DFT results

formula; case; theory; remark; result
Si(100)-(2×1), with one NH2 and one H on each dimer, and every NH2 on the same side of the row; band of the antisymmetric Mo-O stretch of O bonded to Mo (one mode per cell) at the reacting site after the step N-H* + MoO2Cl2 → N-MoO2Cl* + HCl, 1.2 nm² cell; rev-vdW-DF2; the product may have lower forms; wave number (harmonic) 929 cm^-1
amorphous ternary oxide containing indium and zinc in a mole ratio of 1 to 1; "O atom (bonded to 3 In and 1 Zn; 3.29 Å from the defect) at an O vacancy (charge +2; the missing O was bonded to 1 In and 3 Zn; nearest metals Zn at 2.3 Å, Zn at 2.3 Å, Zn at 2.5 Å, In at 2.5 Å and Zn at 3.0 Å)"; LAK on r2SCAN geometries; "such values missed their lab check; a learned potential made the glass"; ¹⁷O C_Q 2.02 MHz
gaseous Pd(CO)3; name: tricarbonylpalladium; binary-encounter-Bethe (BEB) theory on Hartree-Fock orbitals with an ωB97M-V threshold; "not checked against measurements; Hartree-Fock's electronic state may differ from DFT's"; "maximum total electron-impact ionization cross section 13.1 Å²; electron kinetic energy at the ionisation cross-section peak (E_peak) 94 eV"
Ba2HfO4 in the Ruddlesden-Popper structure; unstressed I4/mmm phase, ideal Ruddlesden-Popper setting with a ≤ b; r2SCAN+rVV10; not checked against measurements; avg. ∠M–X–M (X = anion linking MX₆ octahedra) 180.0 deg